Calculated properties

CuIn3Sb2S2 [P-4m2] by DFT-HSE06 → volume 27.8 Å³/atom
VNi [P2_1/m], +1.6% uniaxial strain along [010] by HSE12s → volume 11.5 Å³/atom